DFT results

formula & space group & theory & permittivity at 633 nm (ε1) & permittivity at 633 nm (ε2) \\
\hline
orthorhombic Al$_{3}$Au$_{2}$RhZr$_{2}$Hf & Amm2, No. 38 & r2SCAN meta-GGA & 1.0 & 20 \\
trigonal AlNi$_{3}$Si$_{2}$ & P$\bar{3}$m1, No. 164 & r2SCAN meta-GGA & -2.8 & 21 \\